At the HSE06+D3 level, InGa2AlAs4 in I-42m, no. 121 shows a net magnetization of 0.00 μ_B/atom.